First-principles data

crystal & system & functional & remark & result \\
\hline
HfO$_{2}$ with an interfacial layer of SiO$_{2}$ on Si$_{0.75}$Ge$_{0.25}$(001) strained to match silicon & O atom (bonded to 2 Si at 1.63 to 1.67 Å with an angle of 141°; 3.4 Å from the defect's centre; 1.0 Å into the amorphous SiO2 from the Si0.75Ge0.25/SiO2 interface at the channel's upper face) at a Si dangling bond (backed by two Si and one Ge) (charge 0; spin moment 1 μB; 0.5 Å into the Si0.75Ge0.25 from the Si0.75Ge0.25/SiO2 interface at the channel's upper face) in a stack & r2SCAN ΔSCF on HSE06 geometries & atoms' shifts narrowly missed their lab check; one small model of the interface; the alloy is an ordered stand-in; the mean of any spin-split line & O 1s binding energy shift with respect to the same atom without the defect -0.03 eV \\
amorphous Al2O3 on amorphous InGaZn4O7 & O atom (bonded to 3 Al at 1.82 to 1.96 Å; 4.5 Å from the defect's centre; 5.3 Å into the amorphous Al2O3 from the interface) at an O vacancy (charge 0; 5.1 Å into the amorphous Al2O3 from the interface) in a stack & r2SCAN ΔSCF on HSE06 geometries & atoms' shifts narrowly missed their lab check; one small model of the interface; includes this model's interface dipole & O 1s BE shift (reference: mean peak position inside the amorphous InGaZn$_{4}$O$_{7}$, defect absent) 0.52 eV \\